Calculated properties

Crystal & Space group & Method & Result \\
\hline
orthorhombic CuAu$_2$Al$_2$ & Pmmn & r2SCAN meta-GGA & interband ε2 (0.5 eV) 87; interband ε2 (0.75 eV) 37; interband ε2 (1 eV) 18; interband ε2 (1.25 eV) 15; interband ε2 (1.5 eV) 9.8; interband ε2 (2 eV) 5.8 \\
tetragonal CaLa$_4$Au$_5$ & P4/mmm & r2SCAN meta-GGA & interband ε2 (3 eV) 3.9; interband ε2 (5 eV) 8.6 \\
orthorhombic Sc$_2$Cu & Cmcm & r2SCAN meta-GGA & interband ε2 (0.5 eV) 72; interband ε2 (0.75 eV) 38; interband ε2 (1 eV) 32; interband ε2 (1.25 eV) 21; interband ε2 (1.5 eV) 15; interband ε2 (2 eV) 13 \\
tetragonal CaMnRhSi$_2$ & I$\bar{4}$m2 & r2SCAN meta-GGA & interband ε2 (0.5 eV) 38; interband ε2 (0.75 eV) 32; interband ε2 (1 eV) 20; interband ε2 (1.25 eV) 19; interband ε2 (1.5 eV) 19; interband ε2 (2 eV) 17 \\